Simulation summary

Calculations on ReCl₄ (No. 5) with r²SCAN+rVV10 yield a cell volume per atom of 25.4 Å³ per atom.

With r²SCAN, we obtain for CrV₂B₆ (No. 191) (spin-paired calculation) a cell volume per atom of 7.6 Å³ per atom.